SnSi3Ge4 (P3m1), neutral Si vacancy (site 1 of 3), 32-atom cell, from the pure elements by PBEsol → defect formation energy 2.72 eV
rhombohedral BaSrTi2O6 (R3m), V_Ti^{0} (site 1 of 2), 30-atom supercell, referenced to the pure elements by optB88-vdW (remark: doubtful: it includes the strain energy of another functional's geometry) → defect formation energy 14.85 eV
hexagonal La2TiMoN4 (P-6m2), V_Mo^{0}, 32-atom supercell, referenced to the pure elements by LDA (remark: doubtful: it includes the strain energy of another functional's geometry) → defect formation energy 5.75 eV
CuPt-ordered Ga2PAs (R3m), P_Ga^{0} (next to 1 As and 3 P), 28-atom supercell, referenced to the pure elements by AM05 (remark: doubtful: it includes the strain energy of another functional's geometry) → defect formation energy 2.55 eV
SnGe3 (Fmm2), neutral Ge vacancy (next to 3 Ge and 1 Sn), 32-atom cell, Sn-rich by PBEsol (remark: doubtful: a label or description may not fit the structure that was computed) → defect formation energy 1.58 eV
tetragonal MgCu (P4mm), V_Cu^{0} (13-fold site), 24-atom host supercell, Cu-rich regime by PET-OMat-S (machine-learned potential) → defect formation energy 0.81 eV
tetragonal NbP (I41md), Nb_i^{0}, 36-atom host supercell, P-rich regime by PBEsol (remark: doubtful) → defect formation energy 7.19 eV
hexagonal Ti3Se4 (P63/m), V_Se^{0} (6-fold site), 28-atom host supercell, Ti-rich regime by PBE → defect formation energy 1.29 eV
trigonal Ga4Te2SeS (P3m1), V_Te^{0} (site 1 of 2), 32-atom supercell, referenced to the pure elements by PET-OMat-S+D3(BJ) (machine-learned potential) → defect formation energy 2.02 eV
triclinic In4Ga2P3As3 (P1), Ga_As^{0} (next to 3 Ga and 1 In), 24-atom supercell, referenced to the pure elements by PBEsol (remark: doubtful) → defect formation energy 1.59 eV
rocksalt YN (Fm-3m), Li_i^{0}, 32-atom host supercell, Y-rich regime by AM05 (remark: doubtful: it includes the strain energy of another functional's geometry) → defect formation energy 1.82 eV
hexagonal TaW2N3 (P-6m2), H_i^{0}, 24-atom supercell, referenced to the pure elements by PET-MAD-S 1.6 (machine-learned potential) → defect formation energy 1.25 eV
HfSnS4 (P-3m1), neutral S-on-Sn antisite, 24-atom cell, from the pure elements by PBEsol (remark: doubtful: it includes the strain energy of another functional's geometry) → defect formation energy 2.35 eV
CuPt-ordered InGaSb2 (R3m), V_Ga^{0}, 28-atom supercell, referenced to the pure elements by PBEsol (remark: doubtful: it includes the strain energy of another functional's geometry) → defect formation energy 2.56 eV
rhombohedral AlCu (R-3m), Cu_Al^{0}, 32-atom host supercell, Al-rich regime by PET-MAD-S 1.6 (machine-learned potential) → defect formation energy 0.21 eV
TaW3 (Fm-3m), neutral W-on-Ta antisite, 32-atom cell, Ta-rich by PBEsol → defect formation energy 0.38 eV
NbW2CN2 (P3m1), neutral W vacancy (next to 3 C and 3 N), 24-atom cell, from the pure elements by PBE → defect formation energy 2.59 eV
monoclinic Al2SbBi (Pm), Sb_Al^{0} (site 6 of 6), 24-atom supercell, referenced to the pure elements by PBE+D3 (remark: doubtful: it includes the strain energy of another functional's geometry) → defect formation energy 1.84 eV
CeAl2 (Fd-3m), neutral Ce vacancy, 24-atom cell, Ce-rich by PBEsol → defect formation energy 2.16 eV
Cu3Ga (P63/mmc), neutral Cu-on-Ga antisite, 24-atom cell, Ga-rich by PBE → defect formation energy 0.65 eV
tetragonal CaHfAg2Sn4 (P4/mmm), Ca_Sn^{0}, 32-atom supercell, referenced to the pure elements by PBEsol → defect formation energy -0.28 eV
trigonal In3AlN4 (P3m1), V_N^{0} (site 4 of 4), 32-atom supercell, referenced to the pure elements by PBEsol → defect formation energy 1.51 eV
trigonal Cu2InAlO4 (P-3m1), Al_Cu^{0}, 32-atom supercell, referenced to the pure elements by PBEsol → defect formation energy -0.80 eV
trigonal HfZrS3Te (P3m1), V_Zr^{0}, 24-atom supercell, referenced to the pure elements by LDA (remark: doubtful: it includes the strain energy of another functional's geometry) → defect formation energy 5.02 eV
cubic Si4Sn3Ge (P-43m), V_Si^{0}, 32-atom supercell, referenced to the pure elements by r2SCAN → defect formation energy 2.04 eV
rhombohedral Mg2SnSiO6 (R3), Si_Mg^{0} (site 2 of 2), 40-atom supercell, referenced to the pure elements by PBEsol → defect formation energy 4.71 eV
rhombohedral GaVC2 (R3m), neutral vanadium on the gallium site, 28-atom supercell, referenced to the pure elements by SevenNet-0 (machine-learned potential) → defect formation energy -1.58 eV
orthorhombic MoB4 (Immm), B_i^{0}, 25-atom host supercell, Mo-rich regime by PBEsol → defect formation energy 2.83 eV
ZrSSe, V_Zr^{0} (next to 2 S and 4 Se) in a sheet, 36-atom supercell, referenced to the pure elements by r2SCAN → defect formation energy 7.14 eV
rhombohedral Cd2SeTe (R3m), Cd_Te^{0} (site 2 of 2), 32-atom supercell, referenced to the pure elements by MACE-MPA-0+D3(BJ) (machine-learned potential) → defect formation energy 2.36 eV
trigonal Cd2SSe (P3m1), V_Cd^{0} (next to 3 S and 1 Se), 32-atom supercell, referenced to the pure elements by MACE-MPA-0 (machine-learned potential) → defect formation energy 2.56 eV
orthorhombic InAuAl2P4 (Pmm2), V_P^{0} (next to 2 Al and 2 Au), 32-atom supercell, referenced to the pure elements by PBEsol → defect formation energy 1.36 eV